DFT results

Within DFT (LDA), SiGe₃N₄O₂ [P1, triclinic] is found to have an average electron effective mass of 0.37 mₑ.

Within rev-vdW-DF2, Ge₂Al₂S₅ [P3̄m1, trigonal] (remark: doubtful) is found to have a N(E) within ~0.2 eV of EF of 0.034 states/eV per atom.

HgZnSSe(112̄0) [P3m1, trigonal] (8.1 Å film) was studied in WC, where its E_vac − E_VBM equals 5.86 eV.

cubic perovskite lanthanum aluminum oxide was studied in HSE06@PBE, where its computed Eg equals 5.11 eV. When LaAlO3 (perovskite, R-3c) is measured, the band gap is 5.6 eV.

Within DFT-PBEsol, Zr₃CN₂(010) [Immm, orthorhombic] (9.2 Å film) is found to have a N(E) within ~0.2 eV of EF of 0.239 states/eV per atom.

tellurium dioxide(010) [P2₁2₁2₁, orthorhombic] (4.9 Å film) was studied in HSE06@PBE, where its computed Eg equals 4.50 eV. In the lab, bulk TeO2 (P41212) shows an optical gap of 3.5 eV.

Within DFT-PBE, Na₂Pt₄Se₃S₃ [Cm, monoclinic] is found to have an average volume per atom of 22.6 Å³ per atom.

Within TPSS, L11 NiCu is found to have a N(E) within ~0.4 eV of EF of 1.083 states/eV per atom.

Within DFT (LDA), InGaNAs(112̄0) [P3m1, trigonal] (3.8 Å film) is found to have an E_vac − E_VBM of 5.58 eV.

Within optB88-vdW, the (11-20) surface of GaAl4As4Sb [R3m] (8.3 Å film) is found to have an electron affinity of 4.07 eV.

Within DFT-PBE, a neutral Hf vacancy in HfTiN₂ [P4/mmm, tetragonal] (32-atom cell) is found to have a N(E) within ~0.4 eV of EF of 0.375 states/eV per atom.

Within DFT (LDA), IrNi₂Cu [Pmmm, orthorhombic] (remark: doubtful: it includes the strain energy of another functional's geometry) is found to have an E_f of 0.11 eV atom⁻¹.

Within DFT-HSE06, Hg₃SSeTe(112̄0) [P3m1, trigonal] (8.9 Å film) is found to have a computed minimum direct band gap of 1.341 eV.

CoNiCu [Imm2, orthorhombic] was studied in DFT-PBEsol, where its unit cell dimension a equals 2.459 Å, its cell length b equals 3.520 Å, its length of lattice vector c equals 7.412 Å, its density equals 9.378 g cm⁻³, its avg. NN distance rNN equals 2.450 Å and its separation of the closest pair of atoms equals 2.449 Å.

scheelite-type zirconium germanate(001) (10.5 Å film) was studied in DFT (LDA) (remark: doubtful: it includes the strain energy of another functional's geometry), where its surface energy equals 1.37 J m⁻².

Si2CGe [Pmn21] was studied in DFT (LDA) (remark: doubtful: it includes the strain energy of another functional's geometry), where its E_f equals 0.24 eV atom⁻¹.

Within DFT (LDA), Mn₃Ir(0001) [P6₃/mmc, hexagonal] (6.0 Å film) (remark: doubtful) is found to have a N(E) within ~0.2 eV of EF of 1.664 states/eV per atom.

L12 Co₃Al was studied in DFT-PBE, where its computed Eg equals 0.00 eV.

A 2D form of WVS₄ was studied in DFT-PBE, where its work function φ equals 5.84 eV.

Within DFT-PBE, a neutral O vacancy (1-fold site) in Ga₃PO₇ [R3m, rhombohedral] (33-atom cell, from the pure elements) (remark: doubtful: it includes the strain energy of another functional's geometry) is found to have a formation energy of 4.30 eV.

Within rigid-ion Morse (force field), the (001) surface of Mg4ZnO5 [Immm] (7.4 Å film) is found to have a surface energy of 2.04 J m⁻².

Within r2SCAN+D3(BJ)-ATM, a neutral Ti-on-Ba antisite (site 2 of 2) in Ba₂SrTi₃O₉ [Pm, monoclinic] (30-atom cell) (remark: doubtful: the moment doesn't fit the electron count, so bands are partly filled on this k-mesh) is found to have a computed maximum gap around the Fermi energy of 1.824 eV and a computed HOMO-LUMO energy gap ΔEHL of 0.000 eV.

Within DFT-PBEsol, TaPO₅(100) [P4/nmm, tetragonal] (12.9 Å film) is found to have a surface energy of 1.32 J m⁻².

Nb₂WMo₂(001) [C2/m, monoclinic] (8.2 Å film) was studied in DFT-PBEsol, where its work function φ equals 3.95 eV.

Within DFT-PBE, PdNiBi₂(112̄0) [P3̄m1, trigonal] (8.4 Å film) (remark: doubtful: it includes the strain energy of another functional's geometry) is found to have a surface energy of 0.77 J m⁻².

Within DFT-PBE, Co₂HfSi₂(100) [I4/mmm, tetragonal] (7.4 Å film) is found to have a work function φ of 4.57 eV.

Within DFT-HSE06, a neutral Ge vacancy (site 3 of 5) in Ge₅SiN₈ [Pm, monoclinic] (28-atom cell) (remark: doubtful) is found to have a computed maximum gap around the Fermi energy of 1.434 eV.

S substituting for As in Al4P3As [R3m] (1 in 4) was studied in PBE+D3(BJ), where its substitution energy equals -0.33 eV.

Within DFT-PBEsol, zinc-blende scandium mononitride(110) (10.3 Å film) is found to have a computed minimum direct band gap of 1.874 eV. In the lab, bulk ScN (rock-salt, Fm-3m) shows a smallest direct gap of 2.1 eV.

Within revPBE, potassium bisulfide(010) [P2₁/m, monoclinic] (12.2 Å film) is found to have an electron affinity of 1.51 eV.

The (001) surface of diamond cubic Si [Fd-3m] (5.4 Å film, hydrogen-capped) was studied in AM05, where its electron affinity equals 3.35 eV.

elemental mercury [P6/mmm, hexagonal] was studied in DFT-PBE, where its N(E) within ~0.2 eV of EF equals 0.142 states/eV per atom and its average Fermi velocity equals 9.343 10⁵ m/s.